Simulation summary

| Crystal | Symmetry | Case | Theory | Electron affinity [eV] | measured |
|---|---|---|---|---|---|
| rock-salt PbSe | Fm-3m | (110) surface, 11.0 Å film | HSE06 | 4.2 | PbSe (Fm-3m): electron affinity 4.2 eV |